DFT results

crystal & symmetry & method & result \\
\hline
MnRhGe$_4$ & I4/mcm & DFT (r2SCAN) & net magnetization 0.00 Bohr magnetons per atom \\
CuAuIn$_2$Te$_2$Se$_2$ & C2 & hybrid DFT (HSE06) & calculated energy band gap 0.32 eV \\